Simulation summary

crystal, space group, case, functional, remark, result
orthorhombic Li₂TlCl₃ (lithium thallium chloride), "Immm, no. 71", "(010) surface, 10.2-Å-thick slab", r2SCAN, -, computed Eg (direct) 4.566 eV
YNbSi, P4/nmm, "(100) surface, 9.9 Å film", PBEsol, -, surface energy γ 2.0 J/m2
PuNiC2, Amm2, "(010) surface, 4.5 Å film", PBEsol+SOC, -, WF 3.7 eV
alpha-quartz SiO₂, -, "lithium on the silicon site, Li doping level: 16.7%", r²SCAN+rVV10, -, total spin moment per cell 3 μ_B; largest single-site spin moment (m_max) 0.658 μ_B
RhCo5Pt2, I4/mmm, -, r2SCAN, -, density of states within about 0.4 eV of the Fermi energy 0.832 states/eV per atom; spin polarization P close to the Fermi level -66.65 %; largest single-site spin moment (m_max) 2.168 μ_B
NdTeCl, -, "(001) surface slab, approximately 8 Å thick, with Se on the outermost Te sites", PBEsol, -, valence band maximum below the vacuum level 5.6 eV
orthorhombic SnSiO₄, "Cmmm, no. 65", "(010) surface, 9.7-Å-thick slab", r2SCAN, -, average nearest-neighbor distance 1.844 Å; slab thickness d between the centres of the outermost atoms 8.755 Å; closest atom–atom distance 1.719 Å
cubic intermetallic TiNb, "Pm3̄m, no. 221", "(110) surface, 13.7-Å-thick slab", r2SCAN, -, WF 4.6 eV
tetragonal intermetallic IrZn₈, "I4/mmm, no. 139", "(100) surface, 16.3-Å-thick slab", PBEsol, -, density of states within about 0.2 eV of the Fermi energy 0.332 states/eV per atom
orthorhombic Ga₄PAs₂Sb, "Amm2, no. 38", "neutral antimony vacancy defect, 32-site supercell, all Δμ = 0 relative to the elemental phases", r²SCAN+D3(BJ), -, E_f 2.4 eV
orthorhombic Mn₂HfWO₈ (manganese hafnium tungsten oxide), "Cmmm, no. 65", -, HSE06, not the ground state, computed largest spacing between adjacent energy levels near the Fermi level 2.133 eV; computed energy separation between the highest filled and lowest empty states 2.133 eV; largest single-site spin moment (m_max) 3.508 μ_B
SrPt3Si2, P6/mmm, "In substituting for Si, 1 in 12", r²SCAN+rVV10+SOC, -, density of states within about 0.4 eV of the Fermi energy 0.447 states/eV per atom
cubic Hf₄Ru₇Ge₆ (hafnium ruthenium germanide), "Im3̄m, no. 229", "niobium on the hafnium site, 1 of 8 replaced", HSE06, -, substitution energy 1.7 eV
trigonal Ca₃AuAl₃Ge₂ (calcium gold aluminum germanide), "P31m, no. 157", "lead on the aluminum site, 1 of 9 replaced", HSE06, -, substitution energy 0.9 eV
tetragonal intermetallic Mg₂WPd₉, "P4/mmm, no. 123", "neutral tungsten on the magnesium site, 48-site supercell, all Δμ = 0 relative to the elemental phases", r2SCAN, -, E_f 1.2 eV
monoclinic Mn₄CrO₈ (manganese chromium oxide), "C2/m, no. 12", -, HSE12s, not the ground state, largest single-site spin moment (m_max) 4.423 μ_B